Simulation summary

the reaction CH3NC(CH3)NCH2* + O* → CH3NC(CH3)NCH* + OH* on Ru(0001); r²SCAN+rVV10//rev-vdW-DF2 (remark: not checked against measurements); reaction energy for separately adsorbed reactants and products: 0.58 eV
breakdown of RhH(CO)₂ already adsorbed on rhodium (111) into RhH(CO)* and CO*; optB88-vdW//rev-vdW-DF2 (remark: this method puts whole depositions too far uphill); reaction energy for separately adsorbed reactants and products: 0.04 eV
reaction MoCl₄* + Si* → MoCl₃* + SiCl* on the Mo(111) surface; RPBE//rev-vdW-DF2 (remark: this method puts whole depositions too far uphill); reaction energy for separately adsorbed reactants and products: -1.21 eV
amorphous SiO2 with 4.1 OH per nm², reaction Mo(cht)(CO)3 → Mo(cht)(CO)2* + CO (Mo(cht)(CO)3 = tricarbonyl(cycloheptatriene)molybdenum) at a full inhibitor layer of (dimethylamino)trimethylsilane (bound by SiMe3(NMe2) + H* → SiC3H9* + C2H7N; 2.8 per nm²), 1.45 nm² cell; ωB97M-V//r²SCAN+rVV10 (remark: not checked against measurements; a spectator ligand has slipped on or left its metal; one patch of a glass that a learned potential made; the slab has a lower form); reaction energy from the separated reactants to the adsorbed products: 1.76 eV
bare TiN(100), reaction Ru(tmm)(CO)3 → Ru(tmm)(CO)2* + CO* (Ru(tmm)(CO)3 = tricarbonyl(trimethylenemethane)ruthenium) at a full inhibitor layer of benzotriazole (bound by benzotriazole → C6H4N3* + ½ H2; 5.0 per nm²), less one molecule per cell,, 1.78 nm² cell; rev-vdW-DF2//r²SCAN+rVV10 (remark: not checked against measurements); reaction energy from the separated reactants to the adsorbed products: 1.87 eV
the reaction CH3NH* → CH3N* + H* on W(110); rev-vdW-DF2 (remark: not checked against measurements); reaction energy for separately adsorbed reactants and products: -1.10 eV
surface reaction NiHCl(ads) + H(ads) → NiCl(ads) + H₂(ads) on Al/Ni-terminated NiAl(110); optB88-vdW//rev-vdW-DF2 (remark: this method puts whole depositions too far uphill); reaction energy for separately adsorbed reactants and products: 0.57 eV